Computed values

| Formula | Symmetry | Method | Remark | net magnetization [μB/atom] |
|---|---|---|---|---|
| post-spinel CaV2O4 | - | r²SCAN+rVV10 | - | 0.0 |
| Co2CuGe2 | P3m1 | r2SCAN | the magnetic order is undecided | 0.0 |
| SrYScTe4 | Pnma, orthorhombic | r²SCAN+rVV10 | - | 0.0 |
| VNiRh2 | R-3m, rhombohedral | r2SCAN | the magnetic order is undecided | 0.1 |
| Ni4Ir | I4/mmm | r2SCAN | - | 0.7 |
| Cu2NiTeO6 | Ibca, orthorhombic | r²SCAN+U | - | 0.0 |
| Sr2CuNiN2 | P21/c | r2SCAN | - | 0.2 |
| LiLaNi | Pnma, orthorhombic | r2SCAN | - | 0.0 |
| SnI2Br2 | C2/c | r²SCAN+rVV10 | - | 0.0 |
| Sr2Fe(CN)2 | Ibam, orthorhombic | r2SCAN | - | 0.0 |
| Ag2Al2Te3S | C2, monoclinic | r²SCAN+rVV10 | - | 0.0 |
| BaAu3Ge | P4/nmm, tetragonal | r2SCAN | - | 0.0 |
| NdPtAl3 | I4mm | r²SCAN+rVV10 | 4f moments left out | 0.0 |
| AgIn3As2Se2 | P-4m2, tetragonal | r²SCAN+rVV10 | - | 0.0 |
| LiSiB | F-43m, cubic | r2SCAN | - | 0.0 |
| CsCrV2O7 | P2/c | r²SCAN+U | the magnetic order is undecided | 0.3 |
| Ba3Sc2O6 | I4/mmm, tetragonal | r2SCAN | - | 0.0 |
| Th3Pt5 | P-62m, hexagonal | r2SCAN | - | 0.0 |
| Sr3ScAu4 | Im-3m, cubic | r2SCAN | - | 0.0 |
| FeTa2S6 | Cm | r2SCAN | - | 0.0 |
| Ag3BiTe3 | R-3, rhombohedral | r2SCAN | - | 0.0 |
| WRu5Si4 | P4/mmm, tetragonal | r2SCAN | - | 0.0 |
| ZnBeSe2 | I-42d, tetragonal | r2SCAN | - | 0.0 |
| In2O(PO4) | C2/m, monoclinic | r2SCAN | - | 0.0 |